With HSE06, we obtain for Ba5In in P4/mmm (+2.4% biaxial (100) strain at constant perpendicular cell length) (remark: without LO-TO splitting) a highest optical phonon frequency at Γ of 75 cm⁻¹.
Calculations on K6O2S in P-31m (at 6 GPa) with LDA yield a lowest optical-branch frequency at the BZ center (negative for an imaginary mode) of -127.0 cm⁻¹.
Calculations on ordered Mg0.4Cd0.6S in R3m (at 2 GPa) with r2SCAN yield a lowest optical-branch frequency at the BZ center (negative for an imaginary mode) of 29.82 cm⁻¹, a relative permittivity εr (electronic contribution, averaged over directions) of 4.709, a long-wavelength index of refraction (isotropic average) of 2.170 and an optical birefringence (extraordinary minus ordinary) of -0.011.
Calculations on LuCuAl in P63/mmc with BEEF-vdW yield a volume per atom of 18.9 Å³/atom.
Calculations on ordered Sn0.25Si0.75 in Pmmn (ε_biax = -1.5% in the (010) plane) with evGW0@r2SCAN yield a calculated band-gap energy of 0.75 eV.
With r2SCAN+D3(BJ), we obtain for Se5S3 in P1 a calculated band-gap energy of 1.69 eV.
Calculations on Y3InO in Pm-3m with MACE-MPA-0 (machine-learned potential) (remark: without LO-TO splitting) yield a highest optical phonon frequency at Γ of 316 cm⁻¹.
With SCAN+rVV10, we obtain for NiIr2 in P-3m1 a density of states N(E) averaged over approximately EF ± 0.2 eV of 1.034 states/eV per atom and a Fermi-surface average of vF of 4.626 10⁵ m/s.
Calculations on RuPt in P4/mmm with vdW-DF3-opt2 yield a lowest optical-branch frequency at the BZ center (negative for an imaginary mode) of 161.0 cm⁻¹.
Calculations on In3AlN3Sb in Cm with PBEsol yield a Debye temperature from elastic constants of 323.0 K.
Calculations on SrNb2Si2C in P4/mmm with PBEsol (remark: without LO-TO splitting) yield a highest optical phonon frequency at Γ of 619 cm⁻¹.
Calculations on ScHfGa6 in P4/mmm with r2SCAN (remark: doubtful) yield a density of states N(E) averaged over approximately EF ± 0.2 eV of 0.226 states/eV per atom.
With RPA@r2SCAN, we obtain for Ti2Se in P6_3/mmc an enthalpy of formation of -0.82 eV atom⁻¹.
Calculations on rock-salt TaC in Fm-3m with r2SCAN yield a density of states N(E) averaged over approximately EF ± 0.2 eV of 0.299 states/eV per atom and a Fermi-surface average of vF of 9.989 10⁵ m/s.
Calculations on NbRuIrCo in Pmmm (-1.6% biaxial strain in the (001) plane) with rMS-RPBEl yield a volume per atom of 13.4 Å³/atom.
Calculations on Zr2AuZn in Cmmm with HSE06 yield a compression modulus of 120 GPa.